formula, symmetry, case, functional, result
LaLuO2, "R-3m, #166", "H_i^×, 28-atom supercell, referenced to the pure elements", r²SCAN+D3(BJ)-ATM, defect formation energy 0.00 eV
NbRu2Al, Fm-3m, "Ag substituting for Al, 25% Ag", LDA+SOC, density of states within about 0.4 eV of the Fermi level 0.565 states/eV per atom